- MgCd4S5 (I-4), Cd on Mg's site, in the growth that favours it most: r²SCAN+rVV10 with HSE06 band edges formation energy with Fermi level at valence band top (charge +2) 0.50 eV, formation energy with Fermi level at valence band top (charge 0) -0.05 eV
- bismuth magnesium vanadium oxide BiMgVO$_5$ (P2$_1$/c, No. 14), chromium-for-magnesium substitution: r²SCAN with HSE06 band edges (remark: further charges may be stable) emission width at 300 K (electron capture at charge +2) 0.62 eV